Simulation summary

compound, symmetry, system, functional, result
Mn3B2, P4/mbm, "neutral boron vacancy, Mn-rich environment, 40 atoms per supercell", DFT-PBEsol, energy of formation 0.64 eV
ZrTi3Te8, R-3m, "nanosheet, 3 monolayers", HSE06+D3(BJ), theoretical band gap 0.00 eV